compound	case	theory	remark	result
polar orthorhombic (Pca21) Hf0.5Zr0.5O2 with Gd on 6.25% of the cation sites and compensating vacancies on 1.56% of the O sites	stress-free, one quasi-random Hf15Zr15Gd2O63 cell, uniform polarization reversal through the tetragonal structure	HSE06 on r2SCAN+rVV10 geometries	not checked against measurements; the tetragonal structure is distorted	polarization switching barrier 48.2 meV per formula unit
polar Pca2₁ phase of Hf$_{0.5}$Zr$_{0.5}$O$_{2}$ with 3.12 cat.% Ca and compensating vacancies on 1.56% of O sites	(111) film with ε$_{xx}$ = ε$_{yy}$ = +2% in the film plane, one Zr$_{16}$Hf$_{15}$CaO$_{63}$ SQS supercell, homogeneous reversal via space group Pbcm, O atoms traversing the cation planes	GGA-PBEsol	not checked against measurements	polarization switching barrier 155.4 meV per formula unit; reaction energy of polarization switching, E$_{final}$ − E$_{initial}$, without dopant rearrangement -1.1 meV per formula unit; P$_{s}$ along c (ΔP/2) 69.1 μC/cm²
polar Pca2₁ phase of Hf$_{0.5}$Zr$_{0.5}$O$_{2}$ with 6.25 cat.% Ga and compensating vacancies on 1.56% of O sites	(111) layer, +2% biaxial strain, one quasi-random Hf$_{15}$Zr$_{15}$Ga$_{2}$O$_{63}$ structure, lowest polarization-inversion path found with no constraint on the path, 32 formula units	HSE06 on r2SCAN+rVV10 geometries	not checked against measurements; its saddle is one of uniform reversal	polarization switching barrier 22.3 meV per formula unit
polar orthorhombic (Pca21) HfO$_{2}$	(011) orientation, 0% biaxial strain, uniform P reversal, +P → tetragonal → -P	HSE06 on r2SCAN+rVV10 geometries	not checked against measurements	polarization switching barrier 81.6 meV per formula unit
Pca21-phase ZrO$_{2}$ with Mo on 12.5% and vacancies on 6.25% of the cation sites, the vacancies compensating the dopant charge	stress-free, single Zr$_{26}$Mo$_{4}$O$_{64}$ special quasirandom structure, lowest-barrier path found without constraints for polarization reversal in 32 formula units	r²SCAN	not checked against measurements	polarization switching barrier 9.0 meV per formula unit
polar orthorhombic (Pca2_1) ZrO$_{2}$, Gd on 3.12% of cation sites, Ga on 3.12% of cation sites, compensating O vacancies on 1.56% of O sites	zero stress, single Zr$_{30}$GdGaO$_{63}$ SQS, homogeneous polarization switching via Pbcm, O ions crossing the cation planes	r²SCAN	not checked against measurements	polarization switching barrier 130.0 meV per formula unit; reaction energy of polarization switching, E$_{final}$ − E$_{initial}$, without dopant rearrangement 4.2 meV per formula unit; P$_{s}$ along c (ΔP/2) 69.2 μC/cm²
wurtzite AlN with 4.17% Sr and 4.17% Sn on the cation sublattice	stress-free, single Al$_{44}$Sr$_{2}$Sn$_{2}$N$_{48}$ special quasirandom structure, lowest-barrier path found without constraints for polarization reversal in 48 formula units	GGA-PBEsol	not checked against measurements	polarization switching barrier 81.5 meV per formula unit
Cr-substituted wurtzite AlN (25% cation-site substitution)	stress-free, single Al$_{36}$Cr$_{12}$N$_{48}$ special quasirandom structure, lowest-barrier path found without constraints for polarization reversal in 48 formula units	r²SCAN	not checked against measurements; a structure has almost no gap, so the k-mesh may be too coarse; an electronic state is unsure	polarization switching barrier 81.4 meV per formula unit
polar Pca2₁ phase of ZrO$_{2}$ with 9.38 cat.% Ni and compensating vacancies on 4.69% of O sites	stress-free, one Zr$_{29}$Ni$_{3}$O$_{61}$ SQS, homogeneous ferroelectric reversal along the tetragonal-mediated path	HSE06 on r2SCAN+rVV10 geometries	not checked against measurements; probably an upper bound	polarization switching barrier 20.7 meV per formula unit
Hf$_{0.5}$Zr$_{0.5}$O$_{2}$:Ti (Pca2₁, Ti on 6.25% of cation sites)	ε = -2% (biaxial), (111) film, Hf$_{15}$Zr$_{15}$Ti$_{2}$O$_{64}$ SQS supercell, uniform P reversal, spacer and polar layers trading places	HSE06 on r2SCAN+rVV10 geometries	not checked against measurements	polarization switching barrier 36.1 meV per formula unit
ZrO$_{2}$:Ge (Pca2₁, Ge on 6.25% of cation sites)	uniform switching through the tetragonal structure, (111) film, ε$_{biax}$ = +2%, one quasirandom Zr$_{30}$Ge$_{2}$O$_{64}$ cell	r2SCAN+rVV10	not checked against measurements; the polar phase is strongly distorted; the path passes a structure below both polar states; the tetragonal structure is distorted	polarization switching barrier 18.7 meV per formula unit
Hf$_{0.5}$Zr$_{0.5}$O$_{2}$:Ce (Pca2₁, Ce on 9.38% of cation sites)	mechanically free, single SQS configuration Zr$_{15}$Hf$_{14}$Ce$_{3}$O$_{64}$, uniform polarization flip, spacer layers turn polar and polar layers turn into spacers	r2SCAN+rVV10	not checked against measurements; another path to the same state is lower	polarization switching barrier 85.5 meV per formula unit
wurtzite GaN with Sc on 33.3% of the cation sites	(0001) film at +3% biaxial strain, one quasi-random Ga32Sc16N48 cell, uniform polarization reversal through the layered hexagonal structure	HSE06 on r2SCAN+rVV10 geometries	not checked against measurements	polarization switching barrier 186.2 meV per formula unit
polar Pca2₁ phase of HfO$_{2}$ with 3.12 cat.% Sr and compensating vacancies on 1.56% of O sites	ε = -2% (biaxial), (001) film, Hf$_{31}$SrO$_{63}$ SQS supercell, uniform P reversal, spacer and polar layers trading places	LDA	not checked against measurements	polarization switching barrier 78.4 meV per formula unit; reaction energy of polarization switching, E$_{final}$ − E$_{initial}$, without dopant rearrangement 29.2 meV per formula unit; P$_{s}$ along c (ΔP/2) 57.4 μC/cm²
wurtzite Al0.75Sc0.25N with Lu on 8.33% of the cation sites	stress-free, one quasi-random Al32Sc12Lu4N48 cell, uniform polarization reversal through the layered hexagonal structure	GGA-PBEsol	not checked against measurements	polarization switching barrier 77.5 meV per formula unit; reaction energy of polarization switching, E$_{final}$ − E$_{initial}$, without dopant rearrangement 11.0 meV per formula unit; P$_{s}$ along c (ΔP/2) 108.0 μC/cm²
wurtzite AlN with 4.17% Li and 8.33% Ti on the cation sublattice	stress-free, single Al$_{42}$Ti$_{4}$Li$_{2}$N$_{48}$ special quasirandom structure, lowest-barrier path found without constraints for polarization reversal in 48 formula units	GGA-PBEsol	not checked against measurements	polarization switching barrier 67.5 meV per formula unit
In-substituted wurtzite GaN (16.7% cation-site substitution)	stress-free, single Ga$_{40}$In$_{8}$N$_{48}$ special quasirandom structure, lowest-barrier path found without constraints for polarization reversal in 48 formula units	LDA	not checked against measurements	polarization switching barrier 119.9 meV per formula unit
polar Pca2₁ phase of HfO$_{2}$ with 3.12 cat.% Ca and compensating vacancies on 1.56% of O sites	uniform switching through the tetragonal structure, (001) film, ε$_{biax}$ = 0%, one quasirandom Hf$_{31}$CaO$_{63}$ cell	LDA	not checked against measurements	polarization switching barrier 62.8 meV per formula unit; reaction energy of polarization switching, E$_{final}$ − E$_{initial}$, without dopant rearrangement 16.1 meV per formula unit; P$_{s}$ along c (ΔP/2) 52.1 μC/cm²
HfO$_{2}$:Ce (Pca2₁, Ce on 25% of cation sites)	stress-free, single Hf$_{24}$Ce$_{8}$O$_{64}$ special quasirandom structure, lowest-barrier path found without constraints for polarization reversal in 32 formula units	r2SCAN+rVV10	not checked against measurements	polarization switching barrier 19.2 meV per formula unit
HfO$_{2}$ in the polar orthorhombic phase (space group Pca2_1, No. 29) with uncompensated V_O on 1.56% of O sites	polarization flipped uniformly in a stress-free Hf$_{32}$O$_{63}$ cell, polar layers and nonpolar spacers trading roles	r²SCAN	not checked against measurements; another path to the same state is lower	polarization switching barrier 77.1 meV per formula unit
polar orthorhombic (Pca21) Hf0.5Zr0.5O2 with Y on 6.25% of the cation sites and Ta on 6.25% of the cation sites	stress-free, one quasi-random Hf14Zr14Y2Ta2O64 cell, uniform polarization reversal through the tetragonal structure	LDA	not checked against measurements	polarization switching barrier 45.7 meV per formula unit; reaction energy of polarization switching, E$_{final}$ − E$_{initial}$, without dopant rearrangement -4.0 meV per formula unit; P$_{s}$ along c (ΔP/2) 56.0 μC/cm²
In-substituted wurtzite AlN (50% cation-site substitution)	unstressed, one Al$_{24}$In$_{24}$N$_{48}$ SQS, uniform polarity inversion across the flat-layer hexagonal state	LDA	not checked against measurements	polarization switching barrier 322.7 meV per formula unit; reaction energy of polarization switching, E$_{final}$ − E$_{initial}$, without dopant rearrangement 1.0 meV per formula unit; P$_{s}$ along c (ΔP/2) 122.5 μC/cm²
wurtzite Al0.67Sc0.33N with O on 6.25% of the anion sites and compensating vacancies on 2.08% of the cation sites	stress-free, one quasi-random Al31Sc16N45O3 cell, lowest unconstrained path found for polarization reversal in 48 formula units	r2SCAN+rVV10	not checked against measurements	polarization switching barrier 62.4 meV per formula unit
polar orthorhombic (space group No. 29) ZrO$_{2}$ with Ce on 12.5% of cation sites, the dopants arranged to fill adjacent cation planes normal to c in turn	polarization flipped uniformly in a stress-free Zr$_{28}$Ce$_{4}$O$_{64}$ cell, Pbcm route with oxygen moving to the other side of the cation planes	r2SCAN+rVV10	not checked against measurements	polarization switching barrier 129.7 meV per formula unit; reaction energy of polarization switching, E$_{final}$ − E$_{initial}$, without dopant rearrangement -0.1 meV per formula unit; P$_{s}$ along c (ΔP/2) 71.1 μC/cm²
polar Pca2₁ phase of ZrO$_{2}$ with 6.25 cat.% Ca and compensating vacancies on 3.12% of O sites	zero stress, single Zr$_{30}$Ca$_{2}$O$_{62}$ SQS, homogeneous polarization switching via Pbcm, O ions crossing the cation planes	GGA-PBEsol	not checked against measurements; the polar phase is strongly distorted	polarization switching barrier 152.9 meV per formula unit; reaction energy of polarization switching, E$_{final}$ − E$_{initial}$, without dopant rearrangement 8.0 meV per formula unit; P$_{s}$ along c (ΔP/2) 76.7 μC/cm²
polar orthorhombic (Pca21) ZrO$_{2}$	(111) orientation, +3% biaxial strain, uniform P reversal, +P → tetragonal → -P	r²SCAN	not checked against measurements; the tetragonal structure is no minimum here, so the path may pass by others	polarization switching barrier 13.4 meV per formula unit; P$_{s}$ along c (ΔP/2) 38.9 μC/cm²
polar Pca2₁ phase of ZrO$_{2}$ with 6.25 cat.% Yb and compensating vacancies on 1.56% of O sites	stress-free, single Zr$_{30}$Yb$_{2}$O$_{63}$ special quasirandom structure, lowest-barrier path found without constraints for polarization reversal in 32 formula units	GGA-PBEsol	not checked against measurements	polarization switching barrier 26.4 meV per formula unit
Sr-substituted wurtzite Zn$_{0.67}$Mg$_{0.33}$O (8.33% cation-site substitution)	stress-free, single Zn$_{28}$Mg$_{16}$Sr$_{4}$O$_{48}$ special quasirandom structure, lowest-barrier path found without constraints for polarization reversal in 48 formula units	r2SCAN+rVV10	not checked against measurements	polarization switching barrier 49.5 meV per formula unit
polar orthorhombic (Pca21) ZrO2 with Ce on 6.25% of the cation sites	(111) film at +2% biaxial strain, one quasi-random Zr30Ce2O64 cell, uniform polarization reversal with the polar and spacer layers swapping roles	LDA	not checked against measurements	polarization switching barrier 17.6 meV per formula unit; reaction energy of polarization switching, E$_{final}$ − E$_{initial}$, without dopant rearrangement 0.0 meV per formula unit; P$_{s}$ along c (ΔP/2) 48.3 μC/cm²
wurtzite GaN alloyed with Sc at 25% of cation sites, with Sc filling contiguous (0001) planes in turn	no applied stress, Ga$_{36}$Sc$_{12}$N$_{48}$ supercell, polarization reversed uniformly by way of the layered hexagonal phase	GGA-PBEsol	not checked against measurements	polarization switching barrier 292.6 meV per formula unit; reaction energy of polarization switching, E$_{final}$ − E$_{initial}$, without dopant rearrangement 0.0 meV per formula unit
HfO$_{2}$:Si (Pca2₁, Si on 6.25% of cation sites)	ε = +2% (biaxial), (111) film, Hf$_{30}$Si$_{2}$O$_{64}$ SQS supercell, uniform P reversal, spacer and polar layers trading places	GGA-PBEsol	not checked against measurements; the polar phase is strongly distorted; another path to the same state is lower	polarization switching barrier 24.9 meV per formula unit
cation–anion codoped Pca2₁ ZrO$_{2}$ (Ga on 6.25% of cation sites, F on 3.12% of anion sites)	stress-free, single Zr$_{30}$Ga$_{2}$O$_{62}$F$_{2}$ special quasirandom structure, lowest-barrier path found without constraints for polarization reversal in 32 formula units	GGA-PBEsol	not checked against measurements; its saddle is one of uniform reversal	polarization switching barrier 33.3 meV per formula unit